First-principles data

[r2SCAN ΔSCF on r2SCAN+rVV10 geometries] H/Si₀.₅Ge₀.₅(100)-(2×1) with two H per dimer, one on each atom, S atom (in F3S; bonded to 3 F, and to Ge of the surface) of reacted SF4 (split into F3S (on Ge) and F (on Si)), 0.82 nm⁻² coverage (remark: its lab check passed, but had no case like this; one random arrangement of the alloy; other products may be lower; less sure, as electrons probably drifted into a level that the hole pulls down): S 2p3/2 core-level binding energy (CLBE, from the surface's pre-adsorption vacuum level, aligned to one measured peak) = 171.05 eV
[r2SCAN ΔSCF on r2SCAN+rVV10 geometries] clean GaAs(110), S atom (in F3S, which has no bond to the surface; bonded to 3 F) of reacted SF6 (split into F3S (with no bond to the surface) and 3 × F (on Ga)), 0.74 nm⁻² coverage (remark: its lab check passed, but had no case like this; other products may be lower; less sure, as electrons probably drifted into a level that the hole pulls down; a charge-transfer final state, so the main line may lie higher; functionals disagree widely): S 2p3/2 core-level binding energy (CLBE, from the surface's pre-adsorption vacuum level, aligned to one measured peak) = 174.58 eV